DFT results

Sn3Si5 in P3m1, P substituting for Si (site 5 of 5), 5% P; SCAN (remark: doubtful); density of states N(E) averaged over approximately EF ± 0.4 eV 0.190 states/eV per atom
Li-Ag compound LiAg2 in P-3m1; PBE+D4; density of states N(E) averaged over approximately EF ± 0.4 eV 0.276 states/eV per atom
Ga2AlN2As in P3m1, C substituting for N (next to 4 Ga), 1 in 8; PBE+D3(BJ); density of states N(E) averaged over approximately EF ± 0.4 eV 0.104 states/eV per atom
Hf2Zr3N5 (hafnium zirconium nitride) in C2/m, substitutional C impurity at the N site (CN) (next to 3 Hf and 3 Zr), 1 in 15; PBE; density of states N(E) averaged over approximately EF ± 0.4 eV 0.315 states/eV per atom
NiCo2S4 in Fd-3m, P substituting for S, 6.25% P; r²SCAN; density of states N(E) averaged over approximately EF ± 0.4 eV 0.547 states/eV per atom
GaAlNAs in P3m1, neutral Ga antisite on the Al site (GaAl), 36-atom cell; PBE+D4 (remark: doubtful); density of states N(E) averaged over approximately EF ± 0.4 eV 0.119 states/eV per atom
TaSiC2 in P3m1, substitutional P impurity at the C site (PC) (site 1 of 6), 1 in 24; r²SCAN; density of states N(E) averaged over approximately EF ± 0.4 eV 0.141 states/eV per atom
Ti2WMoS8 in P3m1, As substituting for S (site 5 of 8), 1 in 24; PBE+D3(BJ); density of states N(E) averaged over approximately EF ± 0.4 eV 0.331 states/eV per atom
Ti-Co-Al compound Ti3Co4Al5 in Pm, substitutional Mn impurity at the Ti site (MnTi) (site 3 of 3), 1 in 6; PBEsol; density of states N(E) averaged over approximately EF ± 0.4 eV 0.728 states/eV per atom; spin polarisation near the Fermi level 0.01 %; net spin magnetisation per cell 3.602 Bohr magnetons; largest atomic spin magnetic moment 2.724 Bohr magnetons
TiWO4 (titanium tungsten oxide) in Pc; SCAN; density of states N(E) averaged over approximately EF ± 0.4 eV 0.469 states/eV per atom
NiAs-type AlAs in P63/mmc, neutral Al interstitial, 72-atom cell; PBEsol; density of states N(E) averaged over approximately EF ± 0.4 eV 0.168 states/eV per atom
Nb4CoP (niobium cobalt phosphide) in P4/mcc; r²SCAN; density of states N(E) averaged over approximately EF ± 0.4 eV 0.828 states/eV per atom
Nb-W compound NbW4 in R-3m, substitutional Ta impurity at the Nb site (TaNb), 25% Ta; PBE; density of states N(E) averaged over approximately EF ± 0.4 eV 0.424 states/eV per atom
millerite (NiS) in R3m, Cl substituting for S, 16.7% Cl; LDA; density of states N(E) averaged over approximately EF ± 0.4 eV 0.599 states/eV per atom
Sc4Ir7Si6 (scandium iridium silicide) in Im-3m, substitutional Hf impurity at the Sc site (HfSc), 1 in 8; LDA; density of states N(E) averaged over approximately EF ± 0.4 eV 0.426 states/eV per atom
Pt-Ag-Cu-In compound PtAgCuIn in Pmmm; vdW-DF-cx; density of states N(E) averaged over approximately EF ± 0.4 eV 0.356 states/eV per atom